Calculated properties

## amorphous mixed oxide of indium, gallium and zinc in the atomic proportions 5:1:6, O atom (bonded to 3 In and 1 Zn at 2.00 to 2.28 Å), defect-free, quenched sample 5
r²SCAN with semicore states results
remark: such values missed their lab check; a learned potential made the glass; the sign means little, as η is near 1
oxygen-17 quadrupolar coupling C_Q: 1.76 MHz

## amorphous mixed oxide of indium, gallium and zinc in the atomic proportions 3:2:1, O atom (bonded to 1 In and 2 Ga; 3.11 Å from the defect) at interstitial H (charge -1; as H on metal; nearest metals Ga at 1.7 Å, Ga at 1.9 Å, Ga at 2.8 Å, Ga at 2.9 Å and In at 3.3 Å)
HSE06 on r²SCAN geometries results
remark: such values missed their lab check; a learned potential made the glass; usually not the lowest form at this charge
oxygen-17 quadrupolar coupling C_Q: 5.79 MHz

## amorphous In-Zn oxide (In:Zn = 1:2), O atom (bonded to 2 In and 2 Zn; 3.68 Å from the defect) at interstitial H (charge +1; as a hydroxyl; nearest metals Zn at 2.3 Å, In at 2.5 Å, In at 2.6 Å, In at 2.8 Å and In at 2.9 Å)
LAK on r²SCAN geometries results
remark: such values missed their lab check; a learned potential made the glass
oxygen-17 quadrupolar coupling C_Q: 2.70 MHz

## amorphous mixed oxide of indium, gallium and zinc in the atomic proportions 2:1:3, O atom (bonded to 1 In and 2 Zn at 1.94 to 2.07 Å), defect-free, quenched sample 3
LAK on r²SCAN geometries results
remark: such values missed their lab check; a learned potential made the glass
oxygen-17 quadrupolar coupling C_Q: 3.30 MHz